According to DFT (PBEsol), the (11-20) surface of hexagonal La2O2S (space group P-3m1) (6.0 Å film) has a specific surface energy of 1.00 J/m2. At the HSE06 hybrid DFT level, a (110) slab of PdAl4Si (space group I41/amd) (4.2 Å film) (remark: doubtful: it includes the strain energy of another functional's geometry) shows a specific surface energy of 1.18 J/m2. According to r2SCAN meta-GGA, the (010) surface of BaCaNi (space group P21/m) (8.3 Å film) has a specific surface energy of 0.54 J/m2. At the DFT (PBEsol) level, a (110) slab of VCr2Mn (space group F-43m) (6.0 Å film) (remark: doubtful) shows a specific surface energy of 3.49 J/m2. According to MS-B86bl, the (001) surface of SrZrO3 (space group C2/c) (11.1 Å film) (remark: doubtful: it includes the strain energy of another functional's geometry) has a specific surface energy of 0.75 J/m2. At the rMS-RPBEl level, the (11-20) surface of InAlBP3 (space group P3m1) (7.4 Å film) (remark: doubtful: it includes the strain energy of another functional's geometry) shows a specific surface energy of 0.28 J/m2. According to DFT (PBEsol), a (010) slab of Cs2In2As2O (space group C2/m) (8.7 Å film) has a specific surface energy of 0.49 J/m2. According to DFT (PBEsol), a (001) slab of Ba4InO (space group I41/a) (4.5 Å film) has a specific surface energy of 0.37 J/m2. According to r2SCAN meta-GGA, the (001) surface of Zr2VTe4 (space group C2/m) (12.1 Å film) has a specific surface energy of 1.10 J/m2. According to DFT (PBEsol), a (100) slab of CrB-type tantalum monoboride (4.9 Å film) has a specific surface energy of 4.40 J/m2. According to HISS, the (10-10) surface of RuAl6Si2 (space group P-62m) (17.5 Å film) (remark: doubtful: it includes the strain energy of another functional's geometry) has a specific surface energy of 0.80 J/m2. According to r2SCAN meta-GGA, a (010) slab of Ca2PtAu (space group Amm2) (7.8 Å film) has a specific surface energy of 0.92 J/m2. At the r2SCAN meta-GGA level, a (110) slab of MgHfPt2Bi2 (space group I-42d) (6.8 Å film) (remark: doubtful: it includes the strain energy of another functional's geometry) shows a specific surface energy of 1.10 J/m2. According to HSE06 hybrid DFT, a (110) slab of Y4CTe2 (space group C2/m) (10.9 Å film) (remark: doubtful: it includes the strain energy of another functional's geometry) has a specific surface energy of 1.03 J/m2. At the r2SCAN+SOC level, a (10-10) slab of Sc6PtSe2 (space group P-62m) (12.9 Å film) (remark: doubtful: it includes the strain energy of another functional's geometry) shows a specific surface energy of 0.70 J/m2. According to DFT (PBEsol), a (11-20) slab of SrMgCu2Ga2 (space group P-3m1) (6.4 Å film) has a specific surface energy of 1.07 J/m2. At the optB88-vdW level, a (100) slab of BaMn2PAs (space group I4mm) (7.6 Å film) (remark: doubtful: it includes the strain energy of another functional's geometry) shows a specific surface energy of 1.37 J/m2. At the DFT (PBEsol) level, a (001) slab of CaAg3Ga3 (space group P21/m) (8.9 Å film) shows a specific surface energy of 0.96 J/m2. According to PET-OMAD-S (machine-learned potential), a (10-10) slab of Mg3Y2Au4 (space group P-3m1) (16.4 Å film) (remark: doubtful: the cells may differ in a second way, such as a distortion that only some of them made, so their differences needn't come from the stated change) has a specific surface energy of 1.05 J/m2. According to DFT-LDA, the (010) surface of LiP (space group P21/c) (9.8 Å film) (remark: doubtful: it includes the strain energy of another functional's geometry) has a specific surface energy of 0.87 J/m2. According to DFT (PBEsol), a (10-10) slab of BaPd2Au (space group R-3m) (8.0 Å film) has a specific surface energy of 1.17 J/m2. According to BEEF-vdW, a (001) slab of Ti2NbSi6 (space group C222) (19.7 Å film) (remark: doubtful: it includes the strain energy of another functional's geometry) has a specific surface energy of 2.11 J/m2. According to DFT (PBEsol), a (100) slab of ThCr2Si2-type TbFe2Ge2 (4.0 Å film) has a specific surface energy of 1.71 J/m2. According to DFT-LDA, a (110) slab of TaNbMo2 (space group P4/mmm) (9.0 Å film) (remark: doubtful: it includes the strain energy of another functional's geometry) has a specific surface energy of 3.01 J/m2.